monoclinic ZrO2 [P21/c], Sb on Zr's site, charge +1, no free-carrier scattering, averaged over directions; HSE06 (partly with r2SCAN force constants) + T-matrix and Boltzmann transport (remark: the same calculation in r2SCAN missed its lab check on dopants that give free carriers; the defect's scattering is probably a little low; the host's anharmonic force constants fit less well than usual); critical defect concentration for a 10% drop in κL at 300 K 7.8e+19 cm⁻³
B1 magnesium oxide, Zr on the Mg site (Zr(Mg)), q = +1, 1 unpaired spin, without phonon-carrier scattering; PBEsol (partly with r2SCAN force constants) + T-matrix and Boltzmann transport (remark: the same calculation in r2SCAN missed its lab check on dopants that give free carriers; the defect's scattering is probably a little low; leaves out scattering by the defect's spin or reorientation; sensitive to a small gap between the defect's levels); critical defect concentration for a 10% drop in κL at 300 K 2.1e+19 cm⁻³; critical defect concentration for a 50% drop in κL at 300 K 3.3e+20 cm⁻³
wurtzite aluminum nitride [P63mc], Si on the N site (Si(N)), q = +1, S = 2/2, without phonon–carrier scattering, orientational average; r2SCAN + T-matrix and Boltzmann transport (remark: this method missed its lab check on dopants that give free carriers; the defect's scattering is probably a little low; leaves out scattering by the defect's spin or reorientation); critical defect concentration for a 10% drop in κL at 300 K 1.5e+18 cm⁻³; critical defect concentration for a 50% drop in κL at 300 K 2.5e+19 cm⁻³
ZnTe [F-43m], Ge on Zn's site, neutral; PBEsol (partly with r2SCAN force constants) + T-matrix and Boltzmann transport (remark: the same calculation in r2SCAN missed its lab check; from a small supercell, whose images affect the defect strongly); critical defect concentration for a 10% drop in κL at 300 K 4.8e+17 cm⁻³; critical defect concentration for a 50% drop in κL at 300 K 2e+19 cm⁻³
bixbyite indium(III) oxide [Ia-3], Si on the O site (Si(O)), relaxed off-site Si, interstitial–vacancy-like configuration, defect charge +4, excluding scattering by free electrons and holes; PBEsol (partly with r2SCAN force constants) + T-matrix and Boltzmann transport (remark: the same calculation in r2SCAN missed its lab check on dopants that give free carriers; the defect's scattering is probably a little low); critical defect concentration for a 10% drop in κL at 300 K 4.3e+18 cm⁻³; critical defect concentration for a 50% drop in κL at 300 K 7.8e+19 cm⁻³
zinc blende boron phosphide, F on the P site (F(P)), q = -1, spin 1/2, with off-center relaxation of F, phonon-electron scattering omitted; HSE06 (partly with r2SCAN force constants) + T-matrix and Boltzmann transport (remark: the same calculation in r2SCAN missed its lab check on dopants that give free carriers; leaves out scattering by the defect's spin or reorientation; from a small supercell, whose images affect the defect strongly); critical defect concentration for a 10% drop in κL at 300 K 1.7e+18 cm⁻³; critical defect concentration for a 50% drop in κL at 300 K 2.9e+19 cm⁻³
zinc blende silicon carbide, Cr interstitial (Cr(i)), q = +1, 5 unpaired spins, without phonon-carrier scattering; PBEsol (partly with r2SCAN force constants) + T-matrix and Boltzmann transport (remark: the same calculation in r2SCAN missed its lab check on dopants that give free carriers; the defect's scattering is probably a little low; leaves out scattering by the defect's spin or reorientation; may not be converged in the phonon mesh); critical defect concentration for a 10% drop in κL at 300 K 4.1e+18 cm⁻³; critical defect concentration for a 50% drop in κL at 300 K 6.4e+19 cm⁻³
zinc-blende InAs [F-43m], Pb on In's site, charge +1, no free-carrier scattering; PBEsol (partly with r2SCAN force constants) + T-matrix and Boltzmann transport (remark: the same calculation in r2SCAN missed its lab check on dopants that give free carriers; the defect's scattering is probably a little low; the host's gap nearly or wholly closes in this functional); critical defect concentration for a 10% drop in κL at 300 K 2.1e+19 cm⁻³; critical defect concentration for a 50% drop in κL at 300 K 4.2e+20 cm⁻³
3C-gallium phosphide, B interstitial (B(i)), +1 charge state, excluding phonon scattering by free carriers; PBEsol (partly with r2SCAN force constants) + T-matrix and Boltzmann transport (remark: the same calculation in r2SCAN missed its lab check on dopants that give free carriers; the defect's scattering is probably a little low; from a small supercell, whose images affect the defect strongly); critical defect concentration for a 10% drop in κL at 300 K 1e+18 cm⁻³; critical defect concentration for a 50% drop in κL at 300 K 1.7e+19 cm⁻³
α-Ga2O3 [R-3c], Mn on Ga's site, charge +1, 3 unpaired electrons, no free-carrier scattering, averaged over directions; HSE06 (partly with r2SCAN force constants) + T-matrix and Boltzmann transport (remark: the same calculation in r2SCAN missed its lab check on dopants that give free carriers; the defect's scattering is probably a little low; leaves out scattering by the defect's spin or reorientation); critical defect concentration for a 10% drop in κL at 300 K 3.2e+20 cm⁻³